First-principles data

non-crystalline SiO$_{2}$ with 4.1 surface OH groups per square nanometer, reaction [C5H8N2]H* + RuO4 → [C5H8N2]ORuO2(OH)* at a full inhibitor layer of 1,3-dimethylimidazol-2-ylidene (bound by IMe + H* → C5H9N2*; 0.7 per nm²), lateral cell area 1.45 nm², under 10 Pa of gas; transition-state theory on HSE06-D3(BJ)//r²SCAN+rVV10 (remark: not checked against measurements; one patch of a glass that a learned potential made; the slab has a lower form; with estimated vibrations); lg(r$_{net}$ / s⁻¹) per site, competing pathways excluded, T = 150 °C: -5.0; lg(r$_{net}$ / s⁻¹) per site, competing pathways excluded, T = 250 °C: -4.0; lg(r$_{net}$ / s⁻¹) per site, competing pathways excluded, T = 350 °C: -3.3
amorphous Si$_{3}$N$_{4}$ with 4.3×10¹⁴ cm⁻² NH$_{2}$ and 4.3×10¹⁴ cm⁻² NH, reaction NH2* + benzaldehyde → N=C7H6* + H2O, lateral cell area 1.16 nm², under 10 Pa of gas; transition-state theory on ωB97M-V//r²SCAN+rVV10 (remark: r2SCAN+rVV10 missed its lab check on sticking probabilities; its edge-sharing tetrahedra may be unusually reactive; one patch of a glass that a learned potential made; the saddle may be that of another motion; the slab has a lower form; with estimated vibrations); lg(r$_{net}$ / s⁻¹) per site, competing pathways excluded, T = 150 °C: -14.5; lg(r$_{net}$ / s⁻¹) per site, competing pathways excluded, T = 250 °C: -12.3; lg(r$_{net}$ / s⁻¹) per site, competing pathways excluded, T = 350 °C: -10.8; lg(r$_{net}$ / s⁻¹) per site, competing pathways excluded, T = 450 °C: -9.8
non-crystalline Al$_{2}$O$_{3}$ with 7.2 surface OH groups per square nanometer, reaction [C6H6N]* + GaMe3 → Me* + [C6H6N]GaMe2 (GaMe3 = trimethylgallium) at a full inhibitor layer of aniline (bound by aniline + OH* → C6H6N* + H2O; 4.5 per nm²), less one molecule per cell,, lateral cell area 1.11 nm², under 10 Pa of gas; transition-state theory on r²SCAN+rVV10 (remark: not checked against measurements; an unconfirmed saddle; one patch of a glass that a learned potential made; the slab has a lower form; with estimated vibrations); lg(r$_{net}$ / s⁻¹) per site, competing pathways excluded, T = 150 °C: -8.1; lg(r$_{net}$ / s⁻¹) per site, competing pathways excluded, T = 250 °C: -7.2; lg(r$_{net}$ / s⁻¹) per site, competing pathways excluded, T = 350 °C: -6.6
bare Ru(0001), reaction [C5H6O2]H* + Hf(MeCp)2Me(OMe) → [C5H6O2]Hf(MeCp)2(OMe)* + CH4 (Hf(MeCp)2Me(OMe) = methoxo(methyl)bis(methylcyclopentadienyl)hafnium) at a full inhibitor layer of acetylacetone (enol) (bound by Hacac → C5H7O2* + ½ H2; 2.5 per nm²), less one molecule per cell,, 1.57 nm² cell, gas at 10 Pa; transition-state theory on r²SCAN+rVV10 (remark: not checked against measurements; with estimated vibrations); lg(r$_{net}$ / s⁻¹) per site, competing pathways excluded, T = 150 °C: -6.3; lg(r$_{net}$ / s⁻¹) per site, competing pathways excluded, T = 250 °C: -5.9; lg(r$_{net}$ / s⁻¹) per site, competing pathways excluded, T = 350 °C: -5.7
non-crystalline HfO$_{2}$ with 6.7 surface OH groups per square nanometer, reaction Hf(NMe2)4 → HfC8H24N4(H)* (in which the surface's O-H bond parts, with what it took from the surface in brackets; Hf(NMe2)4 = tetrakis(dimethylamido)hafnium) at a full inhibitor layer of methanesulfonic acid (bound by MeSO3H + OH* → CH3SO3* + H2O; 4.2 per nm²), lateral cell area 1.19 nm², under 10 Pa of gas; transition-state theory on r²SCAN+rVV10 (remark: not checked against measurements; a product has no bond to the surface, and might desorb; one patch of a glass that a learned potential made; other bonds change too; the product can fall back, so it assumes a further step that takes 1 s; with estimated vibrations); lg(r$_{net}$ / s⁻¹) per site, competing pathways excluded, T = 150 °C: -16.2; lg(r$_{net}$ / s⁻¹) per site, competing pathways excluded, T = 250 °C: -16.7; lg(r$_{net}$ / s⁻¹) per site, competing pathways excluded, T = 350 °C: -17.3
clean tungsten (110) surface, reaction C5H13O2Si* + H2O → C5H14O3Si + H* at a full inhibitor layer of trimethoxy(propyl)silane (bound by Si(nPr)(OMe)3 → SiC5H13O2* + CH2O* + ½ H2; 2.0 per nm²), lateral cell area 1.48 nm², under 10 Pa of gas; transition-state theory on r²SCAN+rVV10 (remark: this method missed its lab check on layers' densities and losses; a lower path may exist; other bonds change too; the loss may only thin the layer; the reference surface relaxed to a lower form; with estimated vibrations); lg(r$_{net}$ / s⁻¹) per site, competing pathways excluded, T = 150 °C: -9.1; lg(r$_{net}$ / s⁻¹) per site, competing pathways excluded, T = 250 °C: -7.2; lg(r$_{net}$ / s⁻¹) per site, competing pathways excluded, T = 350 °C: -5.9; lg(r$_{net}$ / s⁻¹) per site, competing pathways excluded, T = 450 °C: -4.9